compound & space group & case & method & result \\
\hline
LiCu₂Ge & Fm3̄m, cubic & - & r²SCAN & mass per unit volume 6.91 g/cm3; energy relative to competing phases 16 meV atom⁻¹; cohesive energy E_c 3.48 eV/atom; total density of states (TDOS) at E_F 0.23 per eV per atom \\
YZr₁₅N₁₆ & Im3̄m, cubic & ISPIN = 1 & r²SCAN & mass per unit volume 7.16 g/cm3; cohesive energy E_c 7.13 eV/atom; total density of states (TDOS) at E_F 0.34 per eV per atom \\
Ag₃BiSe₄ & P2₁/c, monoclinic & - & r²SCAN+rVV10 & mass per unit volume 7.32 g/cm3; energy relative to competing phases 50 meV atom⁻¹; cohesive energy E_c 3.01 eV/atom \\
ZnSiAsP & I2₁2₁2₁, orthorhombic & - & r²SCAN+rVV10 & mass per unit volume 4.15 g/cm3; energy relative to competing phases 7 meV atom⁻¹; cohesive energy E_c 3.60 eV/atom \\
LuTe3 & Cmcm & - & optB86b-vdW & mass per unit volume 7.96 g/cm3; energy relative to competing phases -3 meV atom⁻¹; total density of states (TDOS) at E_F 0.25 per eV per atom \\
La₃Cr₂N₆ & I4/mmm, tetragonal & - & GGA-PBEsol & mass per unit volume 7.01 g/cm3; energy relative to competing phases 47 meV atom⁻¹; total density of states (TDOS) at E_F 0.40 per eV per atom \\
Dy5AsS5 & C2/m & - & r²SCAN & mass per unit volume 6.74 g/cm3; energy relative to competing phases 2 meV atom⁻¹; total density of states (TDOS) at E_F 0.25 per eV per atom \\
LiTmSiO₄ & Pnma, orthorhombic & - & HSE & mass per unit volume 5.46 g/cm3; energy relative to competing phases 8 meV atom⁻¹ \\
Sr₇Cu₁₆ZnO₂₄ & Cm, monoclinic & - & r²SCANh & mass per unit volume 5.56 g/cm3; energy relative to competing phases 46 meV atom⁻¹ \\
Y12Sn5S28 & P1 & - & r²SCAN+rVV10 & mass per unit volume 4.25 g/cm3; energy relative to competing phases 35 meV atom⁻¹; cohesive energy E_c 5.21 eV/atom \\
AgCuInGaTe4 & I-4 & - & r²SCAN+rVV10 & mass per unit volume 5.99 g/cm3; cohesive energy E_c 3.16 eV/atom \\
Sc₈CoZn₂ & C2/m, monoclinic & - & r²SCAN & mass per unit volume 4.00 g/cm3; energy relative to competing phases 28 meV atom⁻¹; cohesive energy E_c 3.82 eV/atom; total density of states (TDOS) at E_F 0.56 per eV per atom \\
HfZrO₄ (HZO) & P2₁/c, monoclinic & - & r²SCAN & mass per unit volume 7.27 g/cm3; energy relative to competing phases 52 meV atom⁻¹; cohesive energy E_c 7.62 eV/atom \\
HfVSi & P4/nmm, tetragonal & - & r²SCAN & mass per unit volume 9.01 g/cm3; energy relative to competing phases -86 meV atom⁻¹; cohesive energy E_c 6.04 eV/atom; total density of states (TDOS) at E_F 0.39 per eV per atom \\
MnSb₃ & Im3̄, cubic & - & r²SCAN & mass per unit volume 6.26 g/cm3; energy relative to competing phases 55 meV atom⁻¹; cohesive energy E_c 2.78 eV/atom; total density of states (TDOS) at E_F 0.36 per eV per atom \\
Mn₅Co₃ & Cmmm, orthorhombic & - & r²SCAN & mass per unit volume 7.65 g/cm3; energy relative to competing phases 53 meV atom⁻¹; cohesive energy E_c 3.94 eV/atom; total density of states (TDOS) at E_F 0.25 per eV per atom \\